compound; case; method; d(Na–B) for the 4 closest B atoms [Å]; spring constant along the Na–B axis for each of the 4 nearest B atoms [eV/Å²]; d(Na–N) for the 6 closest N atoms [Å]; spring constant along the Na–N axis for each of the 6 nearest N atoms [eV/Å²]
cubic boron nitride; interstitial sodium, q = +1; PBEsol; 1.78; 17.6; 1.90; 14.6